{"formula": "InGa3Sb4", "sg": "Cm", "xc": "OFR2", "remark": "doubtful: it includes the strain energy of another functional's geometry", "formation energy [eV/atom]": -0.2}
{"formula": "Mg3TaN3", "sg": "Cmcm", "case": "+1% (100) biaxial strain", "xc": "MACE-MPA-0 (machine-learned potential)", "lowest optical-branch frequency at the BZ center (negative for an imaginary mode) [1/cm]": 42.08}